formula, system, method, remark, result
a-InGaZnO4 model prepared by cooling at 3 K/ps, "O atom (bonded to 2 Ga and 1 Zn; 3.83 Å from the defect) at an O vacancy holding two H (charge 0; as two H on metals; the missing O was bonded to 2 In and 2 Zn; nearest metals In at 2.0 Å, Zn at 2.0 Å, Zn at 2.2 Å, In at 2.7 Å and Ga at 3.3 Å)", DFT (r2SCAN), not checked against measurements; a learned potential made the glass; with the core hole its sign may differ, "initial-state oxygen 1s core-electron binding energy minus its mean value in the film without defects 0.23 eV; O 1s BE shift (initial state only, same atom, defective minus pristine) 0.13 eV"
a-InZnO (In:Zn = 1:3), "O atom (bonded to 1 In and 3 Zn; 3.13 Å from the defect) at an O vacancy (charge 0; the missing O was bonded to 2 In and 1 Zn; nearest metals Zn at 1.2 Å, In at 1.9 Å, In at 2.1 Å, Zn at 3.2 Å and Zn at 3.4 Å)", DFT (r2SCAN), not checked against measurements; a learned potential made the glass; with the core hole its sign may differ, "initial-state oxygen 1s core-electron binding energy minus its mean value in the film without defects 0.04 eV; O 1s BE shift (initial state only, same atom, defective minus pristine) 0.15 eV"
a-InZnO (In:Zn = 1:5), "O atom (bonded to 4 Zn; 2.81 Å from the defect) at interstitial H (charge -1; as a hydroxyl; nearest metals Zn at 2.3 Å, Zn at 2.3 Å, Zn at 2.5 Å, Zn at 2.5 Å and In at 2.6 Å)", DFT (r2SCAN), "not checked against measurements; a learned potential made the glass; it may ionize in a larger cell; metals trap two of the electrons, and in HSE06 such forms are almost never as stable as charge +1; without the cell's charged background, about 0.2 eV higher per unit of positive charge; with the core hole its sign may differ", "initial-state oxygen 1s core-electron binding energy minus its mean value in the film without defects 0.45 eV; O 1s BE shift (initial state only, same atom, defective minus pristine) 0.04 eV"
amorphous In-Zn oxide (In:Zn = 2:1), "O atom (bonded to 3 In; 3.39 Å from the defect) at an O vacancy holding two H (charge 0; as two H on metals; the missing O was bonded to 4 In; nearest metals In at 1.9 Å, In at 2.1 Å, In at 2.4 Å, In at 2.6 Å and In at 3.4 Å)", DFT (r2SCAN), not checked against measurements; a learned potential made the glass; with the core hole its sign may differ, "initial-state oxygen 1s core-electron binding energy minus its mean value in the film without defects 0.16 eV; O 1s BE shift (initial state only, same atom, defective minus pristine) 0.06 eV"
amorphous Ga-Zn oxide (Ga:Zn = 1:1), "O atom (bonded to 2 Ga and 1 Zn; 2.88 Å from the defect) at an O vacancy holding two H (charge +2; as one H on metal and a hydroxyl; the missing O was bonded to 2 Ga and 1 Zn; nearest metals Ga at 1.8 Å, Zn at 2.2 Å, Ga at 2.9 Å, Zn at 3.1 Å and Ga at 3.2 Å)", DFT (r2SCAN), "not checked against measurements; a learned potential made the glass; without the cell's charged background, about 0.2 eV higher per unit of positive charge; with the core hole its sign may differ", "initial-state oxygen 1s core-electron binding energy minus its mean value in the film without defects 0.08 eV; O 1s BE shift (initial state only, same atom, defective minus pristine) 0.16 eV"
"amorphous multicomponent oxide with In, Ga and Zn cations in a mole ratio of 2:1:3", "O atom (bonded to 1 Ga and 3 Zn; to 1 In, 1 Ga and 2 Zn without the defect; 1.94 Å from the defect) at an O vacancy with two H 3.6 and 3.9 Å away (charge +2; as one H on metal and a hydroxyl; the missing O was bonded to 1 In and 3 Zn; the metals nearest to the vacant site are Zn at 1.7 Å, Zn at 2.2 Å, Zn at 2.2 Å, In at 2.5 Å and Zn at 3.0 Å)", DFT (r2SCAN), "not checked against measurements; a learned potential made the glass; without the cell's charged background, about 0.2 eV higher per unit of positive charge; with the core hole its sign may differ", "initial-state oxygen 1s core-electron binding energy minus its mean value in the film without defects 0.43 eV; O 1s BE shift (initial state only, same atom, defective minus pristine) -0.28 eV"
amorphous In-Ga-Zn oxide (In:Ga:Zn = 3:1:2), "O atom (bonded to 3 In and 1 Zn; 2.99 Å from the defect) at an O vacancy with one H 2.3 Å away (charge -1; as H on metal; the missing O was bonded to 3 In and 1 Ga; the metals nearest to the vacant site are Ga at 1.8 Å, In at 2.1 Å, In at 2.3 Å, In at 2.7 Å and Zn at 3.0 Å)", DFT (r2SCAN), "not checked against measurements; a learned potential made the glass; the structure isn't a minimum in HSE06; it may ionize in a larger cell; metals trap two of the electrons, and in HSE06 such forms are almost never as stable as charge +1; without the cell's charged background, about 0.2 eV higher per unit of positive charge; with the core hole its sign may differ", "initial-state oxygen 1s core-electron binding energy minus its mean value in the film without defects 0.00 eV; O 1s BE shift (initial state only, same atom, defective minus pristine) 0.01 eV"
a-InGaO (In:Ga = 3:1), "O atom (bonded to 4 In; 3.53 Å from the defect) at an O vacancy holding two H (charge +2; as one H on metal and a hydroxyl; the missing O was bonded to 3 In and 1 Ga; nearest metals Ga at 2.0 Å, In at 2.1 Å, In at 2.2 Å, In at 2.4 Å and In at 3.6 Å)", DFT (r2SCAN), "not checked against measurements; a learned potential made the glass; without the cell's charged background, about 0.2 eV higher per unit of positive charge; with the core hole its sign may differ", "initial-state oxygen 1s core-electron binding energy minus its mean value in the film without defects 0.13 eV; O 1s BE shift (initial state only, same atom, defective minus pristine) 0.35 eV"
"amorphous multicomponent oxide with In, Ga and Zn cations in a mole ratio of 1:4:1", "O atom (bonded to 2 In, 1 Ga and 1 Zn; 3.23 Å from the defect) at interstitial H (charge -1; as a hydroxyl; nearest metals Ga at 2.2 Å, Ga at 2.7 Å, Ga at 2.7 Å, Ga at 2.8 Å and In at 3.0 Å)", DFT (r2SCAN), "not checked against measurements; a learned potential made the glass; metals trap two of the electrons, and in HSE06 such forms are almost never as stable as charge +1; includes a lasting rearrangement of the glass; without the cell's charged background, about 0.2 eV higher per unit of positive charge; with the core hole its sign may differ", "initial-state oxygen 1s core-electron binding energy minus its mean value in the film without defects -0.11 eV; O 1s BE shift (initial state only, same atom, defective minus pristine) 0.28 eV"
amorphous Ga-Zn oxide (Ga:Zn = 5:1), "O atom (bonded to 3 Ga; 2.87 Å from the defect) at interstitial H (charge -1; as a hydroxyl; nearest metals Zn at 2.5 Å, Ga at 2.5 Å, Ga at 2.5 Å, Ga at 2.6 Å and Ga at 2.8 Å)", DFT (r2SCAN), "not checked against measurements; a learned potential made the glass; metals trap two of the electrons; includes a lasting rearrangement of the glass; without the cell's charged background, about 0.2 eV higher per unit of positive charge; with the core hole its sign may differ", "initial-state oxygen 1s core-electron binding energy minus its mean value in the film without defects -0.28 eV; O 1s BE shift (initial state only, same atom, defective minus pristine) -0.05 eV"
"amorphous multicomponent oxide with In, Ga and Zn cations in a mole ratio of 1:3:2", "O atom (bonded to 2 Ga and 1 Zn; 3.62 Å from the defect) at interstitial H (charge -1; as H on metal; nearest metals Ga at 1.8 Å, Zn at 1.8 Å, Zn at 2.8 Å, In at 2.9 Å and Ga at 3.1 Å)", DFT (r2SCAN), "not checked against measurements; a learned potential made the glass; usually not the lowest form at this charge; without the cell's charged background, about 0.2 eV higher per unit of positive charge; with the core hole its sign may differ", "initial-state oxygen 1s core-electron binding energy minus its mean value in the film without defects -0.22 eV; O 1s BE shift (initial state only, same atom, defective minus pristine) 0.06 eV"
a-InGaO (In:Ga = 1:2), "O atom (bonded to 1 In and 2 Ga; 1.80 Å from the defect) at interstitial H (charge +1; as a hydroxyl; nearest metals Ga at 2.4 Å, Ga at 2.5 Å, In at 2.5 Å, Ga at 2.6 Å and In at 2.8 Å)", DFT (r2SCAN), "not checked against measurements; a learned potential made the glass; without the cell's charged background, about 0.2 eV higher per unit of positive charge; with the core hole its sign may differ", "initial-state oxygen 1s core-electron binding energy minus its mean value in the film without defects 0.17 eV; O 1s BE shift (initial state only, same atom, defective minus pristine) 0.41 eV"
amorphous In-Zn oxide (In:Zn = 1:1), "O atom (bonded to 2 In and 2 Zn; 3.41 Å from the defect) at an O vacancy holding one H (charge -1; as H on metal; the missing O was bonded to 1 In and 2 Zn; nearest metals Zn at 1.7 Å, Zn at 1.9 Å, In at 2.1 Å, Zn at 3.3 Å and Zn at 3.5 Å)", DFT (r2SCAN), "not checked against measurements; a learned potential made the glass; it may ionize in a larger cell; metals trap two of the electrons, and in HSE06 such forms are almost never as stable as charge +1; without the cell's charged background, about 0.2 eV higher per unit of positive charge; with the core hole its sign may differ", "initial-state oxygen 1s core-electron binding energy minus its mean value in the film without defects 0.07 eV; O 1s BE shift (initial state only, same atom, defective minus pristine) -0.06 eV"
"amorphous multicomponent oxide with In, Ga and Zn cations in a mole ratio of 1:1:4", "O atom (bonded to 1 In and 3 Zn; 2.75 Å from the defect) at an O vacancy holding one H (charge +1; as H on metal; the missing O was bonded to 1 In and 3 Zn; nearest metals Zn at 1.8 Å, Zn at 1.8 Å, Zn at 2.0 Å, In at 2.4 Å and Ga at 3.6 Å)", DFT (r2SCAN), "not checked against measurements; a learned potential made the glass; without the cell's charged background, about 0.2 eV higher per unit of positive charge; with the core hole its sign may differ", "initial-state oxygen 1s core-electron binding energy minus its mean value in the film without defects -0.02 eV; O 1s BE shift (initial state only, same atom, defective minus pristine) 0.26 eV"
"amorphous multicomponent oxide with In, Ga and Zn cations in a mole ratio of 2:3:1", "O atom (bonded to 2 In and 1 Ga; 3.73 Å from the defect) at an O vacancy (charge 0; the missing O was bonded to 3 In; nearest metals In at 1.8 Å, In at 2.0 Å, In at 2.5 Å, Zn at 3.4 Å and Ga at 3.5 Å)", DFT (r2SCAN), not checked against measurements; a learned potential made the glass; with the core hole its sign may differ, "initial-state oxygen 1s core-electron binding energy minus its mean value in the film without defects -0.33 eV; O 1s BE shift (initial state only, same atom, defective minus pristine) -0.05 eV"
a-InGaO (In:Ga = 1:5), "O atom (neighbours Ga at 1.89 Å (which has 4 O), Ga at 1.93 Å (5 O), In at 2.25 Å (6 O), Ga at 2.26 Å (5 O)), sample 6, generated by quenching, no defect introduced", DFT (r2SCAN), not checked against measurements; a learned potential made the glass, initial-state oxygen 1s core-electron binding energy minus its mean value in the film without defects 0.59 eV
amorphous Ga2O3, "O atom (bonded to 3 Ga; 3.35 Å from the defect) at interstitial H (charge +1; as a hydroxyl; nearest metals Ga at 2.4 Å, Ga at 2.5 Å, Ga at 2.5 Å, Ga at 2.6 Å and Ga at 3.0 Å)", DFT (r2SCAN), "not checked against measurements; a learned potential made the glass; without the cell's charged background, about 0.2 eV higher per unit of positive charge; with the core hole its sign may differ", "initial-state oxygen 1s core-electron binding energy minus its mean value in the film without defects 0.13 eV; O 1s BE shift (initial state only, same atom, defective minus pristine) 0.06 eV"
"amorphous multicomponent oxide with In, Ga and Zn cations in a mole ratio of 1:1:2", "O atom (bonded to 2 Ga and 2 Zn; to 1 Ga and 2 Zn without the defect; 3.82 Å from the defect) at an O vacancy (charge +2; the missing O was bonded to 1 Ga and 2 Zn; nearest metals Zn at 2.4 Å, Zn at 2.5 Å, Ga at 3.0 Å, Zn at 3.1 Å and Ga at 3.3 Å)", DFT (r2SCAN), "not checked against measurements; a learned potential made the glass; without the cell's charged background, about 0.2 eV higher per unit of positive charge; with the core hole its sign may differ", "initial-state oxygen 1s core-electron binding energy minus its mean value in the film without defects 0.21 eV; O 1s BE shift (initial state only, same atom, defective minus pristine) 0.55 eV"
a-InZnO (In:Zn = 5:1), "O atom (bonded to 3 In; 2.71 Å from the defect) at interstitial H (charge +1; as a hydroxyl; nearest metals In at 2.6 Å, In at 2.7 Å, In at 2.7 Å, In at 2.8 Å and In at 2.8 Å)", DFT (r2SCAN), "not checked against measurements; a learned potential made the glass; without the cell's charged background, about 0.2 eV higher per unit of positive charge; with the core hole its sign may differ", "initial-state oxygen 1s core-electron binding energy minus its mean value in the film without defects -0.39 eV; O 1s BE shift (initial state only, same atom, defective minus pristine) -0.01 eV"
"amorphous multicomponent oxide with In, Ga and Zn cations in a mole ratio of 1:3:6", "O atom (neighbours Ga at 1.89 Å (which has 4 O), Zn at 2.00 Å (4 O), In at 2.15 Å (5 O), Zn at 2.16 Å (3 O); 2.4 Å from the defect) at an O vacancy (charge 0; the missing O was bonded to 1 Ga and 3 Zn; nearest metals Zn at 1.5 Å, Ga at 2.2 Å, Zn at 2.4 Å, Zn at 2.6 Å and Ga at 3.1 Å)", DFT (r2SCAN), not checked against measurements; a learned potential made the glass; it may ionize in a larger cell; with the core hole its sign may differ, "initial-state oxygen 1s core-electron binding energy minus its mean value in the film without defects 0.52 eV; O 1s BE shift (initial state only, same atom, defective minus pristine) 0.36 eV"
a-GaZnO (Ga:Zn = 1:2), "O atom (bonded to 2 Ga and 1 Zn; 3.31 Å from the defect) at interstitial H (charge +1; as a hydroxyl; nearest metals Ga at 2.5 Å, Zn at 2.6 Å, Zn at 2.7 Å, Ga at 2.8 Å and Zn at 3.0 Å)", DFT (r2SCAN), "not checked against measurements; a learned potential made the glass; includes a lasting rearrangement of the glass; without the cell's charged background, about 0.2 eV higher per unit of positive charge; with the core hole its sign may differ", "initial-state oxygen 1s core-electron binding energy minus its mean value in the film without defects 0.12 eV; O 1s BE shift (initial state only, same atom, defective minus pristine) -0.02 eV"
a-InGaO (In:Ga = 2:1), "O atom (bonded to 3 In and 1 Ga; 3.52 Å from the defect) at interstitial H (charge -1; as a hydroxyl; nearest metals Ga at 2.5 Å, In at 2.7 Å, In at 2.8 Å, In at 3.0 Å and In at 3.1 Å)", DFT (r2SCAN), "not checked against measurements; a learned potential made the glass; it may ionize in a larger cell; metals trap two of the electrons, and in HSE06 such forms are almost never as stable as charge +1; includes a lasting rearrangement of the glass; without the cell's charged background, about 0.2 eV higher per unit of positive charge; with the core hole its sign may differ", "initial-state oxygen 1s core-electron binding energy minus its mean value in the film without defects 0.45 eV; O 1s BE shift (initial state only, same atom, defective minus pristine) 0.11 eV"
"amorphous multicomponent oxide with In, Ga and Zn cations in a mole ratio of 1:2:1", "O atom (bonded to 2 Ga and 1 Zn; 3.68 Å from the defect) at interstitial H (charge +1; as a hydroxyl; nearest metals Ga at 2.5 Å, Ga at 2.5 Å, Zn at 2.9 Å, In at 3.0 Å and In at 4.0 Å)", DFT (r2SCAN), "not checked against measurements; a learned potential made the glass; includes a lasting rearrangement of the glass; without the cell's charged background, about 0.2 eV higher per unit of positive charge; with the core hole its sign may differ", "initial-state oxygen 1s core-electron binding energy minus its mean value in the film without defects -0.11 eV; O 1s BE shift (initial state only, same atom, defective minus pristine) 0.01 eV"
amorphous In-Ga-Zn oxide (In:Ga:Zn = 3:2:1), "O atom (bonded to 2 In and 1 Ga; to 3 In and 1 Ga without the defect; 3.45 Å from the defect) at interstitial H (charge -1; as H on metal; nearest metals In at 1.8 Å, Zn at 2.1 Å, Ga at 2.7 Å, Zn at 3.1 Å and Ga at 3.5 Å)", DFT (r2SCAN), "not checked against measurements; a learned potential made the glass; usually not the lowest form at this charge; without the cell's charged background, about 0.2 eV higher per unit of positive charge; with the core hole its sign may differ", "initial-state oxygen 1s core-electron binding energy minus its mean value in the film without defects -0.37 eV; O 1s BE shift (initial state only, same atom, defective minus pristine) 0.06 eV"